r2SCAN+D3(BJ)-ATM gives Va_{Se}× (site 2 of 2) in triclinic ordered HfSSe₀.₅Te₀.₅ [#1] (24-atom cell, from the pure elements) a formation energy E_f of 4.1 eV.
GGA-PBEsol predicts that a neutral N vacancy (site 1 of 3) in Sc6N5 [C2/m] (33-atom cell, Sc-rich) has a formation energy E_f of 0.2 eV.
GGA-PBEsol gives a neutral Sr vacancy (site 1 of 2) in Sr3Fe2SnO9 [P-3] (45-atom cell, from the pure elements) a formation energy E_f of 7.5 eV.
SevenNet-0 (machine-learned potential) gives Va_{Mg}× (next to 12 Cu, 1 In and 3 Mg) in monoclinic Mg₃Cu₈In [#8] (36-atom cell, from the pure elements) a formation energy E_f of 1.5 eV.
SCAN+rVV10 predicts that Va_{S}× in trigonal SnPt₂SSe₅ [#156] (36-atom cell, from the pure elements) (remark: doubtful: it includes the strain energy of another functional's geometry) has a formation energy E_f of 2.3 eV.
GGA-PBEsol gives Va_{Ag}× in tetragonal Pd₆AgSb [#123] (32-atom cell, from the pure elements) a formation energy E_f of 1.6 eV.
HSE predicts that Va_{Nb}× in tetragonal NbCoAl₅ [#123] (28-atom cell, from the pure elements) (remark: doubtful: it includes the strain energy of another functional's geometry) has a formation energy E_f of 0.5 eV.
PET-MAD-S 1.6 (machine-learned potential) predicts that Srᵢ× in orthorhombic SrPd₄Si [#51] (24-atom cell, from the pure elements) has a formation energy E_f of 1.4 eV.
MACE-MPA-0 (machine-learned potential) gives Sc_{Pd}× in cubic ScPdNiGa [#216] (32-atom cell, from the pure elements) a formation energy E_f of 1.5 eV.
LDA gives Hᵢ× in tetragonal RbO₈ [#123] (36-atom cell, O-rich) (remark: doubtful: a missing or small moment may come from starting with too little spin, or none) a formation energy E_f of 2.3 eV.
GGA-PBEsol predicts that Sc_{Y}× (site 2 of 3) in monoclinic Y₃Sc₂GaN₆ [#8] (36-atom cell, from the pure elements) has a formation energy E_f of -0.3 eV.
HSE gives Zn_{Cd}× (site 2 of 2) in rhombohedral ordered Cd₀.₅Zn₀.₅O [#160] (32-atom cell, from the pure elements) (remark: doubtful: it includes the strain energy of another functional's geometry) a formation energy E_f of -1.1 eV.
r2SCAN+D3(BJ) gives Va_{Ti}× (4-fold site) in monoclinic Ti₃SiO₈ [#8] (36-atom cell, from the pure elements) (remark: doubtful: it includes the strain energy of another functional's geometry) a formation energy E_f of 15.7 eV.
GGA-PBEsol gives Va_{Au}× (site 2 of 7) in orthorhombic PdAu₁₄In [#38] (32-atom cell, from the pure elements) a formation energy E_f of 0.7 eV.
PET-MAD-S 1.6+D3(BJ) (machine-learned potential) gives Liᵢ× in trigonal ordered Ga₀.₅Al₀.₅Te₀.₅Se₀.₅ [#156] (48-atom cell, from the pure elements) a formation energy E_f of -0.7 eV.
r²SCAN gives Hᵢ× in orthorhombic Mn₂FePdNi₈ [#38] (24-atom cell, from the pure elements) a formation energy E_f of 0.2 eV.
GGA-PBEsol gives a neutral N vacancy (next to 1 In and 5 Y) in YScInN3 [P4/nmm] (48-atom cell, from the pure elements) (remark: doubtful) a formation energy E_f of 2.8 eV.
r²SCAN predicts that Hᵢ× in monoclinic Pb₄SnS₄Se [#12] (30-atom cell, from the pure elements) has a formation energy E_f of 1.5 eV.
AM05 gives Si_{Co}× in rhombohedral CoPdSi₄ [#166] (24-atom cell, from the pure elements) (remark: doubtful: it includes the strain energy of another functional's geometry) a formation energy E_f of 3.3 eV.
PET-OMat-S (machine-learned potential) gives Ag_{Pt}× (6-fold site) in trigonal Pt₂AgSe₃ [#164] (36-atom cell, from the pure elements) a formation energy E_f of 0.8 eV.
r2SCAN+D3(BJ) predicts that Va_{O}× (3-fold site) in monoclinic KHfO₃ [#12] (40-atom cell, from the pure elements) has a formation energy E_f of 7.0 eV.
r2SCAN+D4 predicts that Va_{N}× (site 3 of 3) in triclinic SrLa₂P₂N₆ [#2] (33-atom cell, from the pure elements) has a formation energy E_f of 3.0 eV.
vdW-DF3-opt1 gives a neutral Sn-on-Si antisite (site 4 of 5) in SnSi4 [Cm] (30-atom cell, Sn-rich) (remark: doubtful: it includes the strain energy of another functional's geometry) a formation energy E_f of 0.5 eV.
HSE gives a neutral Nb interstitial in YNb2Ru3 [P4/mmm] (24-atom cell, from the pure elements) (remark: doubtful: it includes the strain energy of another functional's geometry) a formation energy E_f of 5.4 eV.
HSE gives Nᵢ× in orthorhombic Sr₃MnN₃ [#63] (28-atom cell, from the pure elements) (remark: doubtful: it includes the strain energy of another functional's geometry) a formation energy E_f of 0.8 eV.
GGA-PBEsol predicts that Va_{Nb}× in orthorhombic Nb₂NiSi₂ [#71] (35-atom cell, from the pure elements) has a formation energy E_f of 3.8 eV.
vdW-DF2 predicts that Hᵢ× in hexagonal Ti₃InN₂ [#194] (48-atom cell, from the pure elements) (remark: doubtful: it includes the strain energy of another functional's geometry) has a formation energy E_f of 0.8 eV.
HSE gives Va_{Mo}× (next to 4 Mo and 4 W) in tetragonal W₂Mo₅ [#139] (35-atom cell, W-rich) (remark: doubtful: it includes the strain energy of another functional's geometry) a formation energy E_f of 4.0 eV.
r²SCAN predicts that Va_{In}× (site 5 of 5) in trigonal In₅GaAs₃Sb₃ [#156] (36-atom cell, from the pure elements) (remark: doubtful) has a formation energy E_f of 2.6 eV.
r2SCAN+rVV10 gives a neutral Sn vacancy in SnClBr [Pnma] (24-atom cell, from the pure elements) a formation energy E_f of 2.4 eV.
HSE predicts that Hᵢ× in hexagonal SrPd₂Ga [#194] (32-atom cell, from the pure elements) (remark: doubtful: it includes the strain energy of another functional's geometry) has a formation energy E_f of -0.4 eV.
r2SCAN+rVV10 gives Va_{Pd}× in cubic Pd₃Bi₂S₂ [#199] (28-atom cell, from the pure elements) (remark: doubtful: it includes the strain energy of another functional's geometry) a formation energy E_f of 1.2 eV.